First-principles data

| Formula | Space group | System | Functional | Remark | Result |
|---|---|---|---|---|---|
| La2PdCu3Al4 | P-4m2 | Sn substituting for Al (site 1 of 3), 1 in 16 | HSE | doubtful: it includes the strain energy of another functional's geometry | substitutional energy -0.31 eV |
| monoclinic Ru₄Ni₃ | #12 | (001) surface, 15.2 Å slab | GGA-PBEsol | - | vacuum work function 4.80 eV |
| rhombohedral ordered In₀.₂₅Ga₀.₇₅P₀.₂₅As₀.₇₅ | #160 | (112̄0) surface, 6.1 Å slab | HSEsol+SOC | - | computed Eg^dir 1.165 eV |
| TiPt₄ | - | (001) thin film, roughly 14 angstroms thick, using the ordered phase's crystallographic axes, outermost platinum atoms replaced by nickel | HSE | - | computed energy band gap 0.00 eV |
| monoclinic SrAu₃Ge | #12 | neutral Sr self-interstitial (Srᵢ), 30-site supercell, all Δμ = 0 relative to the elemental phases | AM05 | doubtful: it includes the strain energy of another functional's geometry | defect formation enthalpy ΔHf -0.05 eV |
| orthorhombic tantalum monoboride | #63 | substitutional Cd impurity at the Ta site (Cd_Ta), 1 out of 14 | mBEEF | - | DOS within ~0.4 eV of EF 0.235 states/eV per atom |
| monoclinic ordered Mg₀.₂₅Zn₀.₇₅S₀.₅Te₀.₅ | #6 | substitutional As impurity at the Te site (As_Te) (next to 2 Mg and 2 Zn), 12.5% As-doped | r2SCAN+D3(BJ)-ATM | doubtful: the moment doesn't fit the electron count, so bands are partly filled on this k-mesh | M_tot per cell 0.778 μB; largest atomic spin magnetic moment 0.223 μB |
| monoclinic ordered In₀.₅Al₀.₅S | #12 | - | r²SCAN | - | DOS within ~0.4 eV of EF 0.055 states/eV per atom |